We ran the Bethe-Salpeter equation (on r2SCAN's bands) on tetragonal Na1 O8 Tc2 Tl1 in I4̄, no. 82 (gap: HSE06) and found that its lowest singlet exciton binding energy from the Bethe–Salpeter equation is 1.369 eV and its exciton singlet–triplet splitting is 344.4 meV.
When hexagonal Pa1 Rh1 Zn1 in P6̄m2, no. 187 is calculated with DFT-r2SCAN, the crystal density is 12.06 g/cm^3, the atomisation energy per atom is 4.89 eV atom⁻¹ and the DOS at the Fermi level is 0.637 per eV per atom.
We ran HSEsol on tetragonal Ag2 K1 Rb1 Te2 in P4mm, no. 99 and found that its average volume per atom is 31 Å3/atom.
We ran r2SCAN+U on orthorhombic As1 Li2 O6 V1 in Pna2₁, no. 33 and found that its crystal density is 3.65 g/cm^3 and its energy relative to competing phases is 13 meV per atom.
When orthorhombic Cl3 Cs1 Cu2 in Cmcm, no. 63 is calculated with HSEsol, the E_f is -1.2 eV atom⁻¹.
We ran DFT-r2SCAN on tetragonal Al2 N4 Sn1 Zn1 in I4̄2m, no. 121 and found that its E_f is -0.8 eV atom⁻¹.
When tetragonal Mg1 Rb2 Te4 in I4̄2d, no. 122 is calculated with r2SCAN+rVV10, the average volume per atom is 42 Å3/atom.
When tetragonal Fe1 Mn3 Se5 in I4̄m2, no. 119 is calculated with DFT-r2SCAN, the highest magnetic moment on any atom is 4.28 μB, the saturation magnetization is 0.00 T, the unsigned degree of spin polarisation at EF is 0.0 % and the lowest energy among non-FM spin configurations, referenced to FM is -133 meV per magnetic atom.
We ran DFT-r2SCAN on hexagonal B2 Fe3 Ta1 in P6/mmm, no. 191 and found that its shear modulus is 114 GPa and its modulus of elasticity in tension is 294 GPa.
When rhombohedral Co2 Fe3 Ir3 in R3̄m, no. 166 is calculated with DFT-r2SCAN, the E_f is -0.1 eV atom⁻¹.
We ran r2SCAN+rVV10 on RaHfBr6 in R-3 and found that its E_f is -1.9 eV atom⁻¹.
When tetragonal Be1 Cl1 F1 in I4̄, no. 82 is calculated with r2SCAN0, the E_f is -2.6 eV atom⁻¹.